First-principles data

When CsAgO (cesium silver oxide) [I4/mmm] is calculated with r2SCAN+rVV10, the average net Bader charge per Cs atom is 0.80 e, the average net Bader charge per Ag atom is 0.34 e and the average net Bader charge per O atom is -1.14 e.
When BaOsF6 (barium osmium fluoride) [R-3] is calculated with r2SCAN, the average net Bader charge per Ba atom is 1.79 e, the average net Bader charge per Os atom is 2.34 e and the average net Bader charge per F atom is -0.69 e.